Calculated properties

Al_N in wurtzite aluminium nitride (space group P6₃mc, hexagonal) (charge -1, spin 1/2, about Cs symmetry, nucleus: N with 4 Al at 1.86 to 1.91 Å, 3.15 Å from the atom with the most spin, mean of 2 alike) was studied in DD-PBE0 on HSE06 geometries (remark: the sign means little, as η is near 1), where its ¹⁴N nuclear quadrupole coupling constant equals 0.41 MHz.

V_N in beta-trisilicon tetranitride (charge 0, spin 1/2, on the N site with 3 Si at a mean 1.73 Å, about Cs symmetry, nucleus: N with 3 Si at 1.73 to 1.74 Å, 1.74 Å from the atom with the most spin, mean of 2 alike) was studied in r2SCAN on HSE06 geometries, where its ¹⁴N nuclear quadrupole coupling constant equals -2.21 MHz and its N↑ − N↓ in the atom's Voronoi cell equals 0.045 electrons.

Within r2SCAN on HSE06 geometries, Niᵢ in wurtzite gallium mononitride (space group P6₃mc, hexagonal) (charge +2, spin 1, about C3v symmetry, nucleus: N with 4 Ga at 1.99 to 2.01 Å and 1 Ni at 2.32 Å, 2.32 Å from the atom with the most spin, mean of 3 alike) is found to have a ¹⁴N nuclear quadrupole coupling constant of -0.81 MHz and a N↑ − N↓ in the atom's Voronoi cell of 0.078 electrons.

Within r2SCAN on HSE06 geometries, the (F_O + V_N) complex in disilicon dinitride oxide (space group Cmc2₁, orthorhombic) (charge -1, spin 1/2, about C1 symmetry, nucleus: N with 3 Si at 1.69 to 1.82 Å, 1.82 Å from the atom with the most spin) is found to have a ¹⁴N nuclear quadrupole coupling constant of -1.94 MHz and a N↑ − N↓ in the atom's Voronoi cell of 0.051 electrons.